DFT results

V_Ga near the interface of SiO2 with the (1-100) face of GaN (6.2 Å inside the GaN layer from interface no. 2, 4-fold N coordination) was studied in TASK (remark: one site in one model; one charge is only metastable; the defect moves or rebonds away from this site; a broken-symmetry spin state; the same calculation in HSE06 missed its lab check), where its +2/+1 CTL relative to the GaN VBM equals -0.32 eV.